SiH3Cl adsorbed on Si-terminated Mo5Si3(110) by r2SCAN+rVV10//rev-vdW-DF2 (remark: the same calculation in rev-vdW-DF2 missed its lab check) -> binding energy to the surface (negative if bound) -1.43 eV, formation energy E_f with respect to gaseous SiH4, HCl and H2 -2.22 eV
amorphous indium gallium zinc oxide with an atomic ratio of In:Ga:Zn = 2:2:1, O atom (bonded to 1 In, 2 Ga and 1 Zn; to 1 In and 2 Ga without the defect; 3.43 Å from the defect) at interstitial H (charge -1; as H on metal; nearest metals Ga at 1.6 Å, In at 2.7 Å, Zn at 2.8 Å, In at 3.1 Å and Ga at 3.5 Å) by r2SCAN (remark: not checked against measurements; a learned potential made the glass; usually not the lowest form at this charge; includes a lasting rearrangement of the glass; without the cell's charged background, about 0.2 eV higher per unit of positive charge; with the core hole its sign may differ) -> O 1s binding energy shift in the initial-state approximation, relative to the O mean in the pristine film -0.26 eV, O 1s binding energy shift without final-state effects, relative to the same atom in the absence of the defect -0.35 eV
amorphous HfO2 surface with an OH density of 6.7 nm⁻², reaction O-H* + Hf(MeCp)2Me2 → O-Hf(MeCp)2Me* + CH4 (Hf(MeCp)2Me2 = dimethylbis(methylcyclopentadienyl)hafnium) at a full inhibitor layer of aniline (bound by aniline + OH* → C6H6N* + H2O; 4.2 per nm²), 1.19 nm² cell by rev-vdW-DF2//r2SCAN+rVV10 (remark: not checked against measurements; from a constrained structure, not a true saddle; one patch of a glass that a learned potential made) -> transition-state energy relative to the separated reactants 4.58 eV, shift of the transition-state energy by the inhibitor, inhibited less uninhibited surface, each at its best site 4.86 eV
monoclinic ZrO2, Ge_Zr, net spin 1 μB at charge +1 and 0 μB at charge 0 by HISS (remark: the host itself traps this carrier about as well; this method missed its lab check) -> ε(+/0) − E_v 1.09 eV, E_c − ε(+/0) 5.05 eV